1. amorphous silicon-nitrogen (42.9 at.% Si and 57.1 at.% N), ruthenium in an interstitial position: hybrid DFT (HSE06) (remark: this method failed its lab check in oxides; a learned potential made the glass; often metastable) standard deviation of the thermodynamic transition level ε(+3/+2) with respect to the VBM, over sites 0.33 eV
2. a-In–Ga–Zn–O (14.3 at.% In, 14.3 at.% Ga, 14.3 at.% Zn and 57.1 at.% O), rhenium at the indium position: hybrid DFT (HSE06) (remark: this method failed its lab check; a learned potential made the glass; only 3 of 6 sites gave a value) standard deviation of the thermodynamic transition level ε(+1/0) with respect to the VBM, over sites 0.34 eV, standard deviation of the thermodynamic transition level ε(+2/0) with respect to the VBM, over sites 0.19 eV
3. a-Al–Hf–O (25 at.% Al, 12.5 at.% Hf and 62.5 at.% O), carbon in an interstitial position: hybrid DFT (HSE06) (remark: this method failed its lab check; a learned potential made the glass) standard deviation of the thermodynamic transition level ε(-3/-4) with respect to the VBM, over sites 0.66 eV, standard deviation of the thermodynamic transition level ε(+4/+2) with respect to the VBM, over sites 0.25 eV, standard deviation of the thermodynamic transition level ε(+2/0) with respect to the VBM, over sites 0.34 eV, standard deviation of the thermodynamic transition level ε(0/-2) with respect to the VBM, over sites 0.30 eV, standard deviation of the thermodynamic transition level ε(-2/-4) with respect to the VBM, over sites 0.32 eV, standard deviation of the thermodynamic transition level ε(+2/-1) with respect to the VBM, over sites 0.23 eV